Simulation summary

ordered Hf0.5Zr0.5I2Cl (space group C2); LDA (remark: doubtful); density of states within about 0.4 eV of the Fermi energy 0.572 states/eV per atom
AlCoCuNi (space group F-43m), Ge_Al defect, 1 of 8 replaced; PBEsol; ΔE_sub 0.1 eV
Fe2NiPt4In (space group Fmmm); HSE06; density of states within about 0.4 eV of the Fermi energy 0.319 states/eV per atom; spin polarisation near the Fermi level -32.39 %; max. atomic spin moment ms 3.676 μB
GeHf2 (space group I4/mcm); MS0; density of states within about 0.4 eV of the Fermi energy 0.420 states/eV per atom
PdSrTe(11-20) surface (space group P-6m2), 9.2 Å thick film; PBEsol; surface energy 0.8 J/m^2
Co2NiTe6 (space group P-31m), freestanding sheet, 2-layer-thick film; vdW-DF; vacuum work function 4.7 eV
Ga2AlB2P5 (space group Cm), S substituting for P (site 5 of 5), 10% S; r²SCAN; lattice constant a 11.91 Å; unit-cell parameter b 3.695 Å; cell length c 8.776 Å; average nearest-neighbor distance at the 3-coordinate dopant site 2.112 Å; atomic volume change ΔΩ/Ω0 1.940 %
CuPY, thin film exposing the (11-20) face, slab thickness of about 8 Å, surface indexed in the ordered cell; HSE06; vacuum work function 3.8 eV
Al4SnSiTe2 (space group I-4); r²SCAN (remark: doubtful); electron effective mass 0.36 m_0
BaO6PtTe(11-20) surface (space group P312), 5.3 Å thick film; optPBE-vdW (remark: doubtful: the gap is so narrow that the bands may be crossed or inverted); calculated direct gap Eg,dir 0.121 eV
Al3Co2PdZr3(10-10) surface (space group P-62m), 6.0 Å thick film; HSE06; density of states within about 0.2 eV of the Fermi energy 0.729 states/eV per atom
Br3ClI2Rb2W (space group Fmm2); PBEsol; density of states within about 0.4 eV of the Fermi energy 0.777 states/eV per atom; highest zone-center phonon frequency of the computed cell 304.7 1/cm
Mo5Ti2V (space group I4/mmm), neutral Ti_Mo defect (next to 8 Mo), cell size N_atoms = 32; LDA; density of states within about 0.4 eV of the Fermi energy 1.129 states/eV per atom
ordered Ba0.5Sr0.5In2P2 (space group P2/m); GW (G0W0@HSE06); calculated band gap 0.8 eV
GaRu4Sc5 (space group P4/mmm), Zn_Ga defect, 1 of 4 replaced; r2SCAN+SOC; density of states within about 0.4 eV of the Fermi energy 0.650 states/eV per atom
Ag3Au3O4 (space group R-3m); MACE-MPA-0 (machine-learned potential); B0 45 GPa